Simulation summary

Within TASK, interstitial H near the interface of nitrided SiO2 on 4H-SiC(11-20) (3.8 Å into the amorphous SiO2 from interface 2, bonded to 1 N at charge +1, bonded to 1 Si at charge -1) (remark: one site in one model; its depth differs with its charge; the same calculation in HSE06 missed its lab check) is found to have a +1/-1 trap level above the valence band edge of 4H-SiC of 2.15 eV.